Simulation summary

formula	case	theory	remark	A_iso(¹⁷⁷Hf) [MHz]	dipolar ¹⁷⁷Hf hyperfine coupling constant T (A∥ = a_iso + 2T) [MHz]
monoclinic HfO2	W-C pair (W_{Hf}–C_{O}), charge -2, spin 1, on the O site with 4 Hf at a mean 2.20 Å, about C1 symmetry, nucleus: Hf with 6 O at 2.08 to 2.30 Å and 1 C at 2.10 Å, 3.88 Å from the atom with the most spin	DD-PBE0 on HSE06 geometries	hardly checked against measurements for such a metal; the isotropic part lacks core polarization	12.3	1.37